DFT results

| Formula | Symmetry | Case | Theory | Result |
|---|---|---|---|---|
| Ca3Ir2Zn3 | Cmcm, orthorhombic | - | PBEsol | density of electronic states g(E) within roughly 0.4 eV on either side of the Fermi level 0.402 states/eV per atom; polycrystalline shear modulus in the Voigt-Reuss-Hill approximation 24.52 GPa; E_VRH 64.71 GPa; polycrystalline Poisson's ratio ν (Hill average) 0.320; isotropic aggregate VP 3.612 km s⁻¹; isotropic aggregate VS 1.861 km s⁻¹ |
| Ta3WS7Se | Cm, monoclinic | neutral native S interstitial (S_i), 36 atoms per supercell | rVV10 | density of electronic states g(E) within roughly 0.4 eV on either side of the Fermi level 0.513 states/eV per atom |